First-principles data

Pb4SeS3 in Pm-3m by rVV10+SOC => elastic Debye temperature θD 211.2 K
K2AuAs in Cmcm by PET-OMAD-S+D3(BJ) (machine-learned potential) => elastic Debye temperature θD 183.6 K
SrGeMoO6 in P312 by PBE => elastic Debye temperature θD 399.3 K
ordered In0.5Ga0.5As0.75Sb0.25 in Cm, monoclinic by PBEsol (remark: doubtful) => elastic Debye temperature θD 258.3 K
ordered Sc0.6In0.4N in C2/m, monoclinic by PBEsol => elastic Debye temperature θD 644.5 K
In2AlBO6 in R32, rhombohedral by MACE-MPA-0 (machine-learned potential) => elastic Debye temperature θD 471.4 K
calcium zirconate (CaZrO3) in Imma, orthorhombic by rigid-ion Morse (force field) => elastic Debye temperature θD 642.7 K
MoW2O9 in P-3m1, trigonal by PET-OMAD-S (machine-learned potential) => elastic Debye temperature θD 614.6 K
zinc-blende SiGe in F-43m by GFN1-xTB (tight binding) => elastic Debye temperature θD 384.0 K
ordered InP0.25As0.75 in Pmm2, orthorhombic by PET-OMAD-S (machine-learned potential) => elastic Debye temperature θD 244.4 K
Mg2CdHg2S5 in I-4m2 by PBE+D3 => elastic Debye temperature θD 197.9 K
ScAl2InO6 in R3 by PBEsol => elastic Debye temperature θD 682.0 K
ZnGe2O5 in Cmcm, orthorhombic by PBE => elastic Debye temperature θD 508.5 K
WCrSi4 in C2/m, monoclinic by PBEsol => elastic Debye temperature θD 696.9 K
Al4Co3Ru in Im-3m, cubic by PET-MAD-S 1.6 (machine-learned potential) => elastic Debye temperature θD 657.9 K
HfSn2SiO8 in Pmmm, orthorhombic by MACE-MPA-0 (machine-learned potential) => elastic Debye temperature θD 549.8 K
Ba2Ti2S5O in I4/mmm by MACE-MPA-0 (machine-learned potential) => elastic Debye temperature θD 378.7 K
ordered Mg0.5Zn0.5Si0.5Ge0.5O3 in R3, rhombohedral by PBE => elastic Debye temperature θD 647.9 K
AgAu4CuSn6 in R3 by PET-OMAD-S (machine-learned potential) => elastic Debye temperature θD 177.2 K
HfGeSi4N8 in Pm, monoclinic by MACE-MPA-0 (machine-learned potential) => elastic Debye temperature θD 570.2 K
Ge3ZnO4 in Cmmm, orthorhombic by MACE-MPA-0 (machine-learned potential) => elastic Debye temperature θD 317.6 K
ScIn2GaO6 in R3, rhombohedral by SevenNet-0 (machine-learned potential) => elastic Debye temperature θD 454.8 K
YScAlN3 in P2/m, monoclinic by MACE-MPA-0 (machine-learned potential) => elastic Debye temperature θD 695.4 K
BaSrZr2O6 in Fm-3m by rigid-ion Morse (force field) => elastic Debye temperature θD 573.6 K